Compound; Space group; System; Method; Remark; Result; experiment
Mn5B2; C2/c; -; r²SCAN; doubtful; net moment 0.14 μB/atom; -
delta-Al3Ni2; -; +2.25% shear, axes [1-100] and [0001]; HSE06; -; density of states within about 0.2 eV of the Fermi level 0.204 states/eV per atom; -
Ag3AlS4; Pmm2, orthorhombic; -; PBEsol+D3; doubtful: it includes the strain energy of another functional's geometry; energy relative to the I-42m order 15.41 meV/atom; -
PdSe; P6_3/mmc, hexagonal; -; HSEsol; -; calculated band gap 0.00 eV; PdSe (B34, P42/m): band gap = 0.2 eV (polycrystal, thermal gap, n-type)
PuAl2; Fd-3m, cubic; -; r²SCAN; "not the ground state; doubtful"; "longitudinal speed of sound in a polycrystal 4.311 km/s; transverse speed of sound in a polycrystal 2.615 km/s; elastic Debye temperature 316.9 K"; -
CuMoO4; Cmcm; +0.8% uniaxial strain along [100]; PBEsol; -; "largest spin moment on one atom 0.608 μB; energy relative to the unstrained cell 0.368 meV/atom; uniaxial stress, positive in tension 1.281 GPa"; -
BaCu2P2; P4/nmm, tetragonal; (001) plane strained biaxially by +3%, remaining dimensions unchanged; PBEsol; -; "density of states within about 0.2 eV of the Fermi level 0.407 states/eV per atom; mean in-plane stress, positive in tension 5.458 GPa"; -
HfTi3SiC2; Cmcm, orthorhombic; -; vdW-DF3-opt2; -; volume 13.3 Å³/atom; -
ScMo5; C2/m, monoclinic; -; PBEsol; -; elastic Debye temperature 429.5 K; -
SnGe2; P6_222, hexagonal; -; PBEsol; -; density of states within about 0.2 eV of the Fermi level 0.464 states/eV per atom; -
NaLiRaSnS4; I-4, tetragonal; -; PBEsol; -; energy of formation -1.22 eV/atom; -
Sb2Si3S9; P6_3/m, hexagonal; -; DD-PBE0; -; calculated smallest direct gap 2.874 eV; -